[hybrid DFT (HSE06)] GaAl2As3 (P3m1), +3.6% biaxial strain in the (0001) plane: lattice constant a = 4.157 Å, lattice constant c = 19.33 Å, density = 4.001 g/cm³, mean distance to the nearest neighbour = 2.461 Å, shortest distance from Al to its first shell of neighbours = 2.456 Å, longest distance from Al to its first shell of neighbours = 2.517 Å
[DFT (PBEsol)] Cr6In6P2N (C2/m): formation energy = 0.0 eV/atom
[DD-r²SCANH] Sb4N6O (Pnnm, orthorhombic): computed smallest direct gap = 3.289 eV
[MACE-MPA-0 (machine-learned potential)] LaGdBiO2 (P4/mmm): lowest optical phonon at the zone centre (negative if imaginary) = 29.59 cm⁻¹
[MEAM (force field)] MnCo6 (C2/m, monoclinic) (remark: without LO-TO splitting): highest zone-center phonon frequency = 253 cm-1
[TM] Sr3Ga3Ge2TaO14 (P321), +3% biaxial strain in the (0001) plane, other dimensions held: mean electron effective mass = 0.39 m_e
[PET-OMat-S (machine-learned potential)] HfMnRhCo (F-43m, cubic): formation energy = -0.4 eV/atom
[DFT (PBEsol)] YTiPt6 (P4/mmm, tetragonal): lowest optical phonon at the zone centre (negative if imaginary) = 87.69 cm⁻¹
[DFT (PBEsol)] SrAl2O4 (P21, monoclinic), -1.5% biaxial strain in the (010) plane: median energy of the optical transitions = 10.66 eV, energy relative to the unstrained cell = 3.114 meV/atom, mean in-plane stress, positive in tension = -2.255 GPa
[MS-B86bl] CoNiAs (F-43m, cubic): density of states within about 0.2 eV of the Fermi level = 0.710 states/eV per atom, mean Fermi velocity = 3.011 10⁵ m/s
[DFT (r2SCAN)] PdGe4 (P3121, trigonal): volume = 18 Å³/atom
[HSE06+D3(BJ)] Hf3PtSe8 (P-3m1, trigonal), -4.5% biaxial strain in the (0001) plane, other dimensions held: computed smallest direct gap = 1.708 eV